carborundum [P6₃mc], B interstitial at the Si core of the vacancy-type Frank partial, 4H polytype, b = 1/4[0001], line direction ⟨11-20⟩, fault plane (0001), lowest-energy core found, one defect every 12.3 Å along the line
functional: HSE06 on r2SCAN geometries
remark: the same calculation in r2SCAN missed its lab check in Si; the clean core has a lower form, which was corrected for
defect–dislocation interaction energy, attraction counted as positive, Fermi energy 0.59 eV above the valence band edge: 2.67 eV
defect–dislocation interaction energy, attraction counted as positive, Fermi energy 2.27 eV above the valence band edge: 4.85 eV